Calculated properties

Q: What does HSE06, on the structure from r2SCAN+U, of the electrons alone, at long wavelengths give for the strontium vanadium oxide SrV₄O₉ (P4/n)?
A: The birefringence Δn is 0.007 and the refractive index n is 1.876.

Task: estimate the r2SCAN+rVV10 result for a (0001)-oriented surface of Ta-Ru compound Ta₈Ru (R-3).
Answer: surface energy γ 3.20 J m-2

Task: estimate the r2SCAN meta-GGA result for InGaTe3 (Cc).
Answer: bulk elastic modulus 24 GPa

Task: estimate the r2SCAN+rVV10 result for the sodium nickel sulfide NaNi₃S₃ (P6₃/m).
Answer: shear modulus μ 19 GPa and tensile modulus 50 GPa